Computed values

| compound | symmetry | theory | superconducting transition temperature for μ* = 0.10 [K] | superconducting transition temperature for μ* = 0.16 [K] |
|---|---|---|---|---|
| CaLiSn | #187 | PBEsol+SOC | 0.00 | 0.00 |
| Ru3Ta | #187 | PBEsol+SOC | 5.5 | 2.7 |
| BaPt5 | P6/mmm | r2SCAN meta-GGA | 0.00 | 0.00 |
| GeTa | #198 | r2SCAN meta-GGA | 0.20 | 0.00 |
| AgMgZn4 | #216 | r2SCAN meta-GGA | 0.34 | 0.00 |
| AuMg2Rh | #123 | r2SCAN meta-GGA | 0.00 | 0.00 |
| S5Y6 | #12 | r2SCAN meta-GGA | 0.58 | 0.00 |
| Ir3Cu | R-3m | r2SCAN meta-GGA | 0.12 | 0.00 |
| Ir4PSi | #123 | PBEsol+SOC | 0.75 | 0.11 |
| Ge2Ir2Sr | #139 | PBEsol+SOC | 0.00 | 0.00 |
| Ga2LiPt | #225 | PBEsol+SOC | 0.85 | 0.19 |
| half-Heusler MgNiSb | - | PBEsol+SOC | 0.00 | 0.00 |
| Ca2Ni2Rh | Immm | r2SCAN meta-GGA | 0.00 | 0.00 |
| Sr2PdAu3Al4 | P-4m2 | r2SCAN meta-GGA | 0.98 | 0.27 |
| B2CLaRh2 | #139 | r2SCAN meta-GGA | 0.00 | 0.00 |
| HfNZr3 | #221 | PBEsol+SOC | 1.8 | 0.54 |